Calculated properties

CsSrCO<sub>3</sub>F in Amm2, #38, point defect K<sub>Sr</sub>, 1 of 4 replaced | DFT-PBEsol (remark: doubtful: it relaxed to a cell whose proportions differ from the given one's by over 8%) | total spin moment m<sub>s</sub> of the cell: 0.999 Bohr magnetons | maximum local spin moment: 0.101 Bohr magnetons
H4CdCN2OCl2 in P-1, Se substituting for Cl (2-fold site), 1 in 8 | rVV10 (remark: doubtful: the cell isn't fully relaxed) | total spin moment m<sub>s</sub> of the cell: 1 Bohr magnetons | maximum local spin moment: 0.412 Bohr magnetons
CrHfCN in Cm, #8, neutral point defect Vac<sub>N</sub>, periodic cell with 32 atoms | DFT (r2SCAN) (remark: doubtful: the moment doesn't fit the electron count, so bands are partly filled on this k-mesh) | total spin moment m<sub>s</sub> of the cell: 0.749 Bohr magnetons | maximum local spin moment: 2.426 Bohr magnetons
InGa<sub>5</sub>S<sub>6</sub> in P3m1, #156, point defect Pb<sub>In</sub>, 1 of 4 replaced | r2SCAN+rVV10 (remark: doubtful: the moment doesn't fit the electron count, so bands are partly filled on this k-mesh) | total spin moment m<sub>s</sub> of the cell: 0.778 Bohr magnetons | maximum local spin moment: 0.153 Bohr magnetons